DFT results

According to PBEsol ΔSCF on r2SCAN+rVV10 geometries, a C atom (in a molecule with no bond to the surface; bonded to 3 H and N; one of 8 alike) of intact adsorbed Mo(NMe2)4 on OH-terminated amorphous SiO2 (4.1 OH nm⁻²) (adsorbate coverage of 0.69 per nm²) (remark: not checked against measurements; one small patch, and a learned potential made the glass; the surface is metastable, as it has a lower form; at best metastable, as a reacted form is lower) has a core-level C 1s binding-energy shift (relative to C bonded to 3 H and N in gaseous Mo(NMe2)4) of 0.23 eV.